HfCu2S3(010) surface (P21/m, no. 11), 5.5 Å film | DFT (r2SCAN) | conduction band minimum below the vacuum level 4.9 eV
Mo3S2Se4, neutral vacant Mo site (VMo) (next to 1 S and 5 Se) in a sheet, 27-atom cell | DFT (r2SCAN) (remark: doubtful) | ionization potential (IP) 5.2 eV
AuLa3S6 (P-1, no. 2) | PBEsol+D3 | theoretical Eg (direct) 0.924 eV
Pt2Rh2Ti3(001) surface (C2/m, no. 12), 12.6 Å film | SG4 | surface energy 2.4 J/m²
MgSrH4 (Cmc21, no. 36), Sc-for-Sr substitution (ScSr), 1 in 8 | DFT-PBEsol | net spin magnetisation per cell 1 μ_B | largest on-site spin moment 0.247 μ_B
Pt2Sn2TaSe10 (P-3m1, no. 164), neutral Ta-on-Sn antisite (TaSn), 45-atom cell | rVV10 | average DOS within approximately ±0.4 eV of the Fermi level 0.306 states/eV per atom
Ag2Ca3(100) surface (P4/mbm, no. 127), 16.0 Å film | vdW-DF-cx | work function 3.0 eV
InCuPt2(100) surface (I4/mmm, no. 139), 4.0 Å film | HSE12s (remark: doubtful) | average DOS within approximately ±0.2 eV of the Fermi level 0.225 states/eV per atom
AuIr2Te4 (Fd-3m, no. 227), neutral vacant Te site (VTe), 56-atom cell, from the pure elements | optB86b-vdW (remark: doubtful: it includes the strain energy of another functional's geometry) | energy of formation 2.9 eV
WYAs3 (P21/m, no. 11) | MS-B86bl | atomic volume 30 A^3/atom
Ru2SrGeAs (I4mm, no. 107) | DFT (r2SCAN) | average DOS within approximately ±0.2 eV of the Fermi level 0.479 states/eV per atom
güggenite (Cu2MgO3), Ir-for-Mg substitution (IrMg), 1 in 8 | DFT (r2SCAN) (remark: doubtful) | energy of substitution 4.4 eV